Computed values

[rev-vdW-DF2] Al-terminated γ-TiAl(110) with subsurface interstitial F, indices of the four-atom cell, the most weakly bound atom of an adsorbed layer of 10.2 F atoms/nm² (7 per cell), with the others left on the surface, most stable site up to 2.15 Å deep (remark: metastable, as a structure with another adatom moved lies lower): maximum displacement of a substrate atom due to all F atoms in the supercell = 0.82 Å, F-induced host strain energy (supercell total for all F atoms) = 3.30 eV
[rev-vdW-DF2] subsurface interstitial F under the Si-terminated hexagonal MoSi2(10-11) surface, the most weakly bound atom of an adsorbed layer of 9.8 F atoms/nm² (7 per cell), with the others left on the surface, most stable site 2.15 to 4.3 Å deep (remark: metastable, as a structure with a displaced host atom lies lower): maximum displacement of a substrate atom due to all F atoms in the supercell = 1.34 Å, F-induced host strain energy (supercell total for all F atoms) = 5.63 eV